Simulation summary

r²SCAN gives pseudobrookite TiGa2O5 a magnetization M of 0.0 μB/atom.
r²SCAN+rVV10 predicts that Th2LiTe3 (P-3m1, trigonal) has a ρ_calc of 7.81 g cm⁻³, an energy relative to competing phases of 40 meV per atom, a cohesive energy of the solid of 4.91 eV per atom and a density of states at the Fermi energy of 0.41 per eV per atom.
r²SCAN predicts that gallium-doped germanium with a dopant concentration of 10^18.8 cm⁻³, grown at 900 °C under a hydrogen partial pressure of 10^−2.5 bar has a log10 p (cm^-3) of 18.82 and an acceptor depth of 0.00847 eV.
PBEsol predicts that HfN on GaN with a 14-plane AlN interlayer (strain −2.4%, indium in plane no. 2 of the channel) (remark: planes in order from the GaN) has a ns of 42.1 10¹²/cm², a mean energy barrier height of 1.50 eV, a lowest buckling distance among the nitride planes of 0.59 Å, a 2DEG depth of 3.52 Å and an intersubband energy separation ΔE of 1.12 eV.
PBE gives LaRhSi (P4/nmm) a ρ_calc of 6.97 g cm⁻³, a cohesive energy of the solid of 5.78 eV per atom and a density of states at the Fermi energy of 0.59 per eV per atom.
the study of a defect (r²SCAN, against HSE06's band edges) predicts that N on O's site in HgPtV2O8 (C2/m) has a defect formation energy for a midgap Fermi level, minimized over the allowed atomic chemical potentials of 4.22 eV, an acceptor-related photoluminescence band maximum ħω_max of 1.27 eV and a classical barrier for nonradiative carrier capture of 0.79 eV.
r²SCAN+rVV10 gives CdYNaF6 (P3, trigonal) an effective mass of electrons of 0.59 mₑ.
HSE06 defect energies in mass-action equilibrium gives CuAlO2 doped to 10^20 cm⁻³ with magnesium and prepared at a growth temperature of 1100 °C, a copper share of 1 and an anion share of 0.75 a log10 p (cm^-3) of 17.51, a base-10 logarithm of the compensating charge per cubic centimeter of 13.35 and a supersaturation of the dopant of -0.149 eV.